According to DD-PBE0, low-density a-InGaZnO4 (5.24 g/cm³) with interstitial H (remark: a learned potential made the glass; not checked against measurements; some of its traps are shallow in r2SCAN, and may ionise in a larger cell) has a SD over sites of E(OH beside 2 trapped e⁻) − E(hydride) at q = -1 of 0.41 eV.